Computed values

Q: What does r2SCAN give for the 119Sn Mössbauer spectrum of Na2Cr2SnSe6 in C2/m, no. 12?
A: The δ_IS (Sn, rel. to CaSnO3 or SnO2) is 1.50 mm/s, the Sn Mössbauer ΔE_Q is 0.39 mm/s, the principal component of the electric field gradient at the tin site is -4.74 ×10²¹ V/m² and the asymmetry parameter η of the Sn EFG tensor is 0.13.

Task: estimate the r2SCAN result for the 119Sn Mössbauer spectrum of SnB4O7 in Pmn21.
Answer: δ_IS (Sn, rel. to CaSnO3 or SnO2) 4.25 mm/s, Sn Mössbauer ΔE_Q 0.98 mm/s, principal component of the electric field gradient at the tin site -11.7 ×10²¹ V/m² and asymmetry parameter η of the Sn EFG tensor 0.30

Q: What does r2SCAN give for the 119Sn Mössbauer spectrum of YAuSnS3 in Pnma, no. 62?
A: The δ_IS (Sn, rel. to CaSnO3 or SnO2) is 3.40 mm/s, the Sn Mössbauer ΔE_Q is -1.00 mm/s, the principal component of the electric field gradient at the tin site is 11.6 ×10²¹ V/m² and the asymmetry parameter η of the Sn EFG tensor is 0.53.

Task: estimate the r2SCAN result for the 119Sn Mössbauer spectrum of SrPdSn in Pnma, no. 62.
Answer: δ_IS (Sn, rel. to CaSnO3 or SnO2) 1.90 mm/s, Sn Mössbauer ΔE_Q 0.90 mm/s, principal component of the electric field gradient at the tin site -9.84 ×10²¹ V/m² and asymmetry parameter η of the Sn EFG tensor 0.79

Task: estimate the r2SCAN result for the 119Sn Mössbauer spectrum of Sr5In2Sn in I4/mcm, no. 140.
Answer: δ_IS (Sn, rel. to CaSnO3 or SnO2) 1.91 mm/s, Sn Mössbauer ΔE_Q 0.05 mm/s, principal component of the electric field gradient at the tin site -0.63 ×10²¹ V/m² and asymmetry parameter η of the Sn EFG tensor 0.00

Q: What does r2SCAN+rVV10 give for the 119Sn Mössbauer spectrum of Y4SnSe2 in Cmcm, no. 63?
A: The δ_IS (Sn, rel. to CaSnO3 or SnO2) is 1.79 mm/s, the Sn Mössbauer ΔE_Q is 1.14 mm/s, the principal component of the electric field gradient at the tin site is -12.6 ×10²¹ V/m² and the asymmetry parameter η of the Sn EFG tensor is 0.77.

Task: estimate the r2SCAN result for the 119Sn Mössbauer spectrum of Pd2Au6Sn in P42/mnm, no. 136.
Answer: δ_IS (Sn, rel. to CaSnO3 or SnO2) 1.80 mm/s, Sn Mössbauer ΔE_Q -1.23 mm/s, principal component of the electric field gradient at the tin site 14.3 ×10²¹ V/m² and asymmetry parameter η of the Sn EFG tensor 0.49

Task: estimate the r2SCAN result for the 119Sn Mössbauer spectrum of ZrNiSn half-Heusler.
Answer: δ_IS (Sn, rel. to CaSnO3 or SnO2) 1.52 mm/s and Sn Mössbauer ΔE_Q 0.00 mm/s

Q: What does r2SCAN give for the 119Sn Mössbauer spectrum of D019 Ni3Sn?
A: The δ_IS (Sn, rel. to CaSnO3 or SnO2) is 1.30 mm/s, the Sn Mössbauer ΔE_Q is 0.11 mm/s, the principal component of the electric field gradient at the tin site is -1.38 ×10²¹ V/m² and the asymmetry parameter η of the Sn EFG tensor is 0.00.

Q: What does r2SCAN give for the 119Sn Mössbauer spectrum of Mg3Ru2CuSn3 in P-62m?
A: The δ_IS (Sn, rel. to CaSnO3 or SnO2) is 1.61 mm/s, the Sn Mössbauer ΔE_Q is -0.77 mm/s, the principal component of the electric field gradient at the tin site is 8.87 ×10²¹ V/m² and the asymmetry parameter η of the Sn EFG tensor is 0.50.

Task: estimate the r2SCAN result for the 119Sn Mössbauer spectrum of Ga4Sn in I4/mmm, no. 139.
Answer: δ_IS (Sn, rel. to CaSnO3 or SnO2) 3.23 mm/s, Sn Mössbauer ΔE_Q 0.17 mm/s, principal component of the electric field gradient at the tin site -2.08 ×10²¹ V/m² and asymmetry parameter η of the Sn EFG tensor 0.00

Q: What does r2SCAN+rVV10 give for the 119Sn Mössbauer spectrum of Sr2SnBiAs in P21/m, no. 11?
A: The δ_IS (Sn, rel. to CaSnO3 or SnO2) is 2.21 mm/s, the Sn Mössbauer ΔE_Q is 0.99 mm/s, the principal component of the electric field gradient at the tin site is -11.9 ×10²¹ V/m² and the asymmetry parameter η of the Sn EFG tensor is 0.23.

Q: What does r2SCAN give for the 119Sn Mössbauer spectrum of YPtSn in P-62m?
A: The δ_IS (Sn, rel. to CaSnO3 or SnO2) is 1.63 mm/s, the Sn Mössbauer ΔE_Q is -0.66 mm/s, the principal component of the electric field gradient at the tin site is 7.54 ×10²¹ V/m² and the asymmetry parameter η of the Sn EFG tensor is 0.57.

Task: estimate the r2SCAN result for the 119Sn Mössbauer spectrum of BaInGa2Sn in Imm2, no. 44.
Answer: δ_IS (Sn, rel. to CaSnO3 or SnO2) 1.96 mm/s, Sn Mössbauer ΔE_Q -0.18 mm/s, principal component of the electric field gradient at the tin site 1.96 ×10²¹ V/m² and asymmetry parameter η of the Sn EFG tensor 0.87

Task: estimate the r2SCAN+rVV10 result for the 119Sn Mössbauer spectrum of Tl3Mn2SnCl9 in P-3m1.
Answer: δ_IS (Sn, rel. to CaSnO3 or SnO2) 4.33 mm/s, Sn Mössbauer ΔE_Q 0.23 mm/s, principal component of the electric field gradient at the tin site -2.72 ×10²¹ V/m² and asymmetry parameter η of the Sn EFG tensor 0.00

Task: estimate the r2SCAN result for the 119Sn Mössbauer spectrum of MgSnTeO6 in P321, no. 150.
Answer: δ_IS (Sn, rel. to CaSnO3 or SnO2) 0.08 mm/s, Sn Mössbauer ΔE_Q 0.32 mm/s, principal component of the electric field gradient at the tin site -3.86 ×10²¹ V/m² and asymmetry parameter η of the Sn EFG tensor 0.06

Task: estimate the r2SCAN result for the 119Sn Mössbauer spectrum of BaPt2ZnSn in I-4m2.
Answer: δ_IS (Sn, rel. to CaSnO3 or SnO2) 1.83 mm/s, Sn Mössbauer ΔE_Q 0.62 mm/s, principal component of the electric field gradient at the tin site -7.49 ×10²¹ V/m² and asymmetry parameter η of the Sn EFG tensor 0.00

Q: What does r2SCAN give for the 119Sn Mössbauer spectrum of K2ZnSnF6 in R-3, no. 148?
A: The δ_IS (Sn, rel. to CaSnO3 or SnO2) is 4.47 mm/s, the Sn Mössbauer ΔE_Q is -0.19 mm/s, the principal component of the electric field gradient at the tin site is 2.25 ×10²¹ V/m² and the asymmetry parameter η of the Sn EFG tensor is 0.00.

Task: estimate the r2SCAN+rVV10 result for the 119Sn Mössbauer spectrum of C32H16Cl2N8Sn in P-1, no. 2.
Answer: δ_IS (Sn, rel. to CaSnO3 or SnO2) 0.25 mm/s, Sn Mössbauer ΔE_Q -1.18 mm/s, principal component of the electric field gradient at the tin site 14.2 ×10²¹ V/m² and asymmetry parameter η of the Sn EFG tensor 0.13

Task: estimate the r2SCAN result for the 119Sn Mössbauer spectrum of Ti6CoSn2 in P-62m, no. 189.
Answer: δ_IS (Sn, rel. to CaSnO3 or SnO2) 1.73 mm/s, Sn Mössbauer ΔE_Q -1.53 mm/s, principal component of the electric field gradient at the tin site 18.5 ×10²¹ V/m² and asymmetry parameter η of the Sn EFG tensor 0.02

Task: estimate the r2SCAN result for the 119Sn Mössbauer spectrum of Mg5In2Sn in I4/mmm, no. 139.
Answer: δ_IS (Sn, rel. to CaSnO3 or SnO2) 2.06 mm/s, Sn Mössbauer ΔE_Q -0.29 mm/s, principal component of the electric field gradient at the tin site 3.51 ×10²¹ V/m² and asymmetry parameter η of the Sn EFG tensor 0.00

Task: estimate the r2SCAN result for the 119Sn Mössbauer spectrum of Sr2Zn2Sn in C2/m, no. 12.
Answer: δ_IS (Sn, rel. to CaSnO3 or SnO2) 1.88 mm/s, Sn Mössbauer ΔE_Q 0.11 mm/s, principal component of the electric field gradient at the tin site -1.17 ×10²¹ V/m² and asymmetry parameter η of the Sn EFG tensor 0.80

Task: estimate the r2SCAN result for the 119Sn Mössbauer spectrum of Sr4SnBi in P4/mmm, no. 123.
Answer: δ_IS (Sn, rel. to CaSnO3 or SnO2) 1.80 mm/s, Sn Mössbauer ΔE_Q -0.08 mm/s, principal component of the electric field gradient at the tin site 0.98 ×10²¹ V/m² and asymmetry parameter η of the Sn EFG tensor 0.00

Q: What does r2SCAN give for the 119Sn Mössbauer spectrum of Ti6Sn2P in P-62m?
A: The δ_IS (Sn, rel. to CaSnO3 or SnO2) is 1.72 mm/s, the Sn Mössbauer ΔE_Q is -1.15 mm/s, the principal component of the electric field gradient at the tin site is 13.9 ×10²¹ V/m² and the asymmetry parameter η of the Sn EFG tensor is 0.00.